Calculated properties

monoclinic Cd3SSe2 [Cm] / HSE06@PBE / theoretical energy gap 1.50 eV